pilsenite (Bi4Te3)
functional: HSE06 with spin-orbit coupling
magnitude of the HSE06 energy of the closest Weyl/Dirac node relative to the Fermi level: 0.05 eV
Weyl node separation (nodes closest to EF, HSE06): 0.00 Å⁻¹
smallest band gap on a k-space sphere around the Weyl or Dirac node closest to the Fermi level (HSE06): 0.087 eV
log₁₀(ne/cm⁻³) at 300 K from HSE06: 19.1